compound; symmetry; case; theory; remark; result
tetragonal strontium magnesium tungstate; -; electron transport; HSE06 with spin–orbit coupling; -; "Seebeck coefficient at 900 K and a carrier concentration of 1e+18 cm⁻³ -805 μV K⁻¹; Seebeck coefficient at 900 K and a carrier concentration of 1e+19 cm⁻³ -606 μV K⁻¹; Seebeck coefficient at 900 K and a carrier concentration of 1e+20 cm⁻³ -408 μV K⁻¹; Seebeck coefficient at 900 K and a carrier concentration of 1e+21 cm⁻³ -212 μV K⁻¹"
Li3Nd3W2O12; Ia-3d; -; DFT-r2SCAN; -; "one-dimensional rms displacement of Li atoms at 298 K 0.096 angstrom; one-dimensional rms displacement of Nd atoms at 298 K 0.068 angstrom; one-dimensional rms displacement of W atoms at 298 K 0.062 angstrom; one-dimensional rms displacement of O atoms at 298 K 0.077 angstrom"
Cu2InAlSeS3; P1; electrons; HSE06 with spin–orbit coupling; -; "Seebeck coefficient at 300 K and a carrier concentration of 1e+18 cm⁻³ -289 μV K⁻¹; Seebeck coefficient at 300 K and a carrier concentration of 1e+19 cm⁻³ -118 μV K⁻¹; Seebeck coefficient at 300 K and a carrier concentration of 1e+20 cm⁻³ -32 μV K⁻¹"
InGa2MoO6; C2/c; -; r2SCAN+U; -; "F_vib(50 K) 69 meV atom⁻¹; F_vib(100 K) 67 meV atom⁻¹; F_vib(200 K) 59 meV atom⁻¹; F_vib(298 K) 44 meV atom⁻¹; F_vib(600 K) -39 meV atom⁻¹; F_vib(1000 K) -205 meV atom⁻¹"
silver cadmium indium sulfide (AgCdInS3); Cm; -; HSE06 with spin–orbit coupling; -; intrinsic carrier concentration ni at T = 900 K 2e+16 per cm³
Bi2ZnB2O7 (bismuth zinc oxyborate); Pba2; -; DFT-r2SCAN; -; "NLO coefficient d_powder 0.99 pm/V; d_max for E(2ω) ∥ E(ω) 1.72 pm/V; nonlinear optical Miller delta δM 0.028 pm/V"
Sr2CoNbO6; Fm-3m; holes; r2SCAN+U with spin–orbit coupling; -; "Seebeck coefficient at 600 K and a carrier concentration of 1e+18 cm⁻³ 895 μV K⁻¹; Seebeck coefficient at 600 K and a carrier concentration of 1e+19 cm⁻³ 697 μV K⁻¹; Seebeck coefficient at 600 K and a carrier concentration of 1e+20 cm⁻³ 499 μV K⁻¹; Seebeck coefficient at 600 K and a carrier concentration of 1e+21 cm⁻³ 302 μV K⁻¹"
BaYAgSe2S; Cmcm; at 600 K; r2SCAN+rVV10; -; "median MFP of heat-carrying phonons 14 nm; median group velocity of heat-carrying phonons 2.0 km s⁻¹; median lifetime of heat-carrying phonons 6.3 ps"
strontium tin selenide (Sr3SnSe4); Pmm2; -; r2SCAN and r2SCAN+rVV10; signs depend on the cell's orientation; "ionic contribution to the electro-optic coefficient r51 62.5 pm/V; ionic contribution to the electro-optic coefficient r13 4.01 pm/V; ionic contribution to the electro-optic coefficient r33 15.9 pm/V; ionic contribution to the electro-optic coefficient r42 0.93 pm/V; ionic contribution to the electro-optic coefficient r23 0.28 pm/V"
rubidium scandium chromium oxide (RbScCr2O8); C2/m; -; DFT-r2SCAN; -; "high-frequency relative permittivity 3.20; ionic contribution to the dielectric constant 5.67; refractive index 1.79; n_max − n_min 0.158; normal-incidence reflectance below the band gap 0.080; electronic polarizability 20.7 Å³ per formula unit"
GeSeS; Pmm2; at 300 K; r2SCAN+rVV10; -; "median group velocity of heat-carrying phonons along the direction of lowest thermal conductivity 1.2 km s⁻¹; median lifetime of heat-carrying phonons along the direction of lowest thermal conductivity 34 ps"
As2SeS2; R-3m; electron transport; HSE06 with spin–orbit coupling; -; "peak thermoelectric power factor per relaxation time at 300 K 17 ×10¹⁰ W/(m K² s); peak thermoelectric power factor per relaxation time at 600 K 59 ×10¹⁰ W/(m K² s); peak thermoelectric power factor per relaxation time at 900 K 100 ×10¹⁰ W/(m K² s)"
magnesium cadmium telluride (Mg2CdTe3); Cc; -; r2SCAN+rVV10; without LO-TO splitting; highest Γ-point phonon frequency 268 1/cm
yttrium aluminum nitride (YAl2N3); Cmc21; at T = 600 K; DFT-r2SCAN; -; "κL 8.6 W/(m K); lattice contribution to thermal conductivity in the isotopically pure limit 8.6 W/(m K); phonon thermal conductivity for a grain size of 100 nm 5.5 W/(m K); lattice component of thermal diffusivity 2.9 mm²/s; ρc_v 2.98 MJ/(m³ K); anharmonic linewidth/frequency (heat-capacity-weighted, %) 1.7"
intermetallic Ta2FePtSn2; I-42d; at T = 300 K; DFT-r2SCAN; -; "cutoff frequency for 50% of the phonon heat transport 56 1/cm; cutoff frequency for 90% of the phonon heat transport 125 1/cm"
MnCr2Se6; C2/m; at 600 K; r2SCAN+rVV10; "metallic, and in good metals electrons carry most of the heat; the lattice part leaves out scattering by electrons, so may be too high"; "κL 3.1 W/(m K); lattice contribution to thermal conductivity in the isotopically pure limit 3.2 W/(m K); phonon thermal conductivity for a grain size of 100 nm 2.5 W/(m K); lattice component of thermal diffusivity 1.6 mm²/s; ρc_v 1.99 MJ/(m³ K); anharmonic linewidth/frequency (heat-capacity-weighted, %) 2.6"
Mg2PdO4; Imma; at 300 K; DFT-r2SCAN; -; "50% quantile of the κL-weighted phonon frequency distribution for a 100 nm grain size 128 1/cm; 90% quantile of the κL-weighted phonon frequency distribution for a 100 nm grain size 294 1/cm"
CaMg(SO4)2; P-3m1; -; DFT-r2SCAN; "has imaginary modes; without LO-TO splitting"; highest Γ-point phonon frequency 1215 1/cm
Cs2SO4; Pnma; -; DFT-r2SCAN; -; "maximum phonon wavenumber 1152 1/cm; highest longitudinal-optic mode frequency at the Brillouin zone centre 1152 1/cm; arithmetic mean of the phonon frequencies 380 1/cm; Debye characteristic temperature from the first moment of the phonon spectrum 729 K; max. phononic bandgap width 352 1/cm; zero-point energy 70.7 meV atom⁻¹"
Ag2HgSiTe2Se2; C2; -; HSE06 with spin–orbit coupling; -; "σ/τ (undoped, 600 K) 0.00058 ×10¹⁸ per Ω m s; σ/τ (undoped, 900 K) 0.021 ×10¹⁸ per Ω m s"
scacchite (manganous chloride); -; -; r2SCAN+U+rVV10; -; specific heat capacity at constant volume cV (T = 298 K) 0.559 kJ/(kg K)
claudetite (arsenious oxide); P21/c; at T = 300 K; r2SCAN+rVV10; -; "50% quantile of the κL-weighted phonon frequency distribution for a 100 nm grain size 52 1/cm; 90% quantile of the κL-weighted phonon frequency distribution for a 100 nm grain size 487 1/cm"
MgCrBO4; Pnma; at T = 600 K; r2SCAN+U; -; "median group velocity of heat-carrying phonons along the direction of lowest thermal conductivity 3.6 km s⁻¹; median lifetime of heat-carrying phonons along the direction of lowest thermal conductivity 5.6 ps"
strontium bismuth oxide (SrBiO3); R3; at T = 300 K; DFT-r2SCAN; -; "median MFP of heat-carrying phonons 29 nm; median group velocity of heat-carrying phonons 2.2 km s⁻¹; median lifetime of heat-carrying phonons 11 ps"